Simulation summary

* TlAuTe2 (P4/mbm): hybrid DFT (HSE06) calculated smallest direct band-gap energy E_g,dir 0.90 eV
* B2PN (I-42d): r²SCANh calculated smallest direct band-gap energy E_g,dir 3.33 eV, crystal density 3.24 g cm⁻³, ΔE vs. competing phases 477 meV atom⁻¹
* LiZnSb (F-43m): hybrid DFT (HSE06) calculated smallest direct band-gap energy E_g,dir 1.69 eV, calculated SOC-corrected band gap 0.94 eV
* tellurantimony (Sb2Te3): hybrid DFT (HSE06) calculated smallest direct band-gap energy E_g,dir 0.44 eV